Cd3SSeTe (Imm2), same cell size and shape as Hg3SSeTe
functional: r²SCAN
directional harmonic mean hole mass ⟨1/mh*⟩⁻¹: 0.242 mₑ

AlSc2N3 (I-4m2)
functional: WC
directional harmonic mean hole mass ⟨1/mh*⟩⁻¹: 4.252 mₑ

Hg3Cd3Mg2Te8 (P222)
functional: vdW-DF-cx
directional harmonic mean hole mass ⟨1/mh*⟩⁻¹: 0.141 mₑ

rutile SnO2 (P42/mnm)
functional: GLLB-SC
directional harmonic mean hole mass ⟨1/mh*⟩⁻¹: 1.677 mₑ

ZnO (R-3m)
functional: r2SCAN+D3(BJ)
remark: doubtful
directional harmonic mean hole mass ⟨1/mh*⟩⁻¹: 0.779 mₑ
expt.: ZnO (wurtzite, P63mc): hole mass = 0.59 m_e

HfZr2SnO8 (Pmm2)
functional: PBEsol+U
remark: doubtful
directional harmonic mean hole mass ⟨1/mh*⟩⁻¹: 1.455 mₑ

AlBaSiH (P3m1), +1% isotropic strain within the (0001) plane
functional: GGA-PBE
remark: doubtful
directional harmonic mean hole mass ⟨1/mh*⟩⁻¹: 0.687 mₑ

boron subarsenide (B6As)
functional: GLLB-SC
directional harmonic mean hole mass ⟨1/mh*⟩⁻¹: 0.651 mₑ

Ga3InP2As2 (Pmm2), +1% equibiaxial strain in (001), other strain components zero
functional: BLYP
directional harmonic mean hole mass ⟨1/mh*⟩⁻¹: 0.100 mₑ

PbZrO2Se (P4/mmm)
functional: GGA-PBE
directional harmonic mean hole mass ⟨1/mh*⟩⁻¹: 0.187 mₑ

Sn2Mg2S3Se (Cm)
functional: DFT-LDA
directional harmonic mean hole mass ⟨1/mh*⟩⁻¹: 0.512 mₑ

InSc2N3 (P-3m1), [0001]–[1-100] shear strain: +3.6%
functional: GLLB-SC
directional harmonic mean hole mass ⟨1/mh*⟩⁻¹: 0.466 mₑ